Simulation summary

formula, system, theory, remark, result
α-cristobalite SiO2 cut along the (101) plane and hydroxylated to 4.9 Q³ Si–OH groups per nm², "etch step (*O)3SiF + H2S(g) → (*O)2SiF(SH) + *OH (H2S breaking the Si-O back bond), 1.63 nm² supercell", HSE06-D3(BJ)//r2SCAN+rVV10, r2SCAN+rVV10 missed its lab check on barriers, "energy barrier from the adsorbed reactants to the transition state 1.94 eV; transition-state energy minus the sum of the isolated reactant energies 1.43 eV; Ea,rev 0.35 eV"
"Si(111), with one H on each top Si atom", "etch step (*Si)SiCl3 → *SiCl + SiCl2(g) (SiCl2 leaving; once the site has reacted with 2 HCl), 1.15 nm² cell", rev-vdW-DF2//r2SCAN+rVV10, r2SCAN+rVV10 missed its lab check on barriers; its electronic state is in doubt, reaction barrier 1.56 eV; reverse reaction barrier with the products still adsorbed 0.39 eV
Si0.5Ge0.5(100) 2×1 with a single H bonded to each dimer atom, "etch step (*Ge)Ge(OH)3 + H2O(g) → *GeH + Ge(OH)4(g) (H2O breaking the last Ge-Ge back bond; once the site has reacted with 2 H2O), surface unit cell of 1.22 nm²", ωB97M-V//r2SCAN+rVV10, r2SCAN+rVV10 missed its lab check on barriers; one random arrangement of the alloy, "intrinsic activation energy (relative to the adsorbed reactant) 1.86 eV; relative energy of the transition state, with the separated reactants as zero 1.42 eV; reverse reaction barrier with the products still adsorbed 1.71 eV"